DFT results

| Crystal | Space group | Case | Method | Remark | Result | lab value |
|---|---|---|---|---|---|---|
| C2Ge2MoTa3 | P3m1 | - | MACE-MPA-0 (machine-learned potential) | without LO-TO splitting | maximum zone-center phonon frequency (no LO-TO splitting) 546 cm-1 | - |
| tetragonal barium dioxide | I4/mmm | -0.75% uniaxial strain parallel to [001] | r²SCAN | - | static relative permittivity 13.9 | unstrained BaO2 (I4/mmm): static permittivity = 10.7 (298 K, at 2 MHz) |
| PbTa2 | I4/mmm | - | DFT-LDA | - | E_f 0.28 eV per atom | - |
| CuRh2W | Pmmm | - | optB88-vdW | - | E_f -0.13 eV per atom | - |